DFT results

LAK on r2SCAN geometries predicts that a Zn atom (bonded to 4 O; 2.22 Å from the defect) at an O vacancy (charge +2; the missing O was bonded to 2 In and 2 Zn; nearest metals In at 2.2 Å, Zn at 2.2 Å, In at 2.4 Å, Zn at 2.5 Å and Zn at 3.2 Å) in amorphous In-Zn oxide (In:Zn = 1:5) (remark: such values missed their lab check; a learned potential made the glass; the structure isn't a minimum in HSE06) has a ⁶⁷Zn NQCC (C_Q) of 32.9 MHz.
HSE06 on r2SCAN geometries gives a Zn atom (bonded to 4 O; 3.95 Å from the defect) at interstitial H (charge -1; as a hydroxyl; nearest metals Zn at 2.4 Å, Ga at 2.6 Å, Zn at 2.6 Å, Ga at 2.6 Å and Zn at 3.0 Å) in amorphous Ga-Zn mixed oxide with a molar Ga-to-Zn ratio of 1:2 (remark: such values missed their lab check; a learned potential made the glass; metals trap two of the electrons, and in HSE06 such forms are almost never as stable as charge +1) a ⁶⁷Zn NQCC (C_Q) of -39.6 MHz.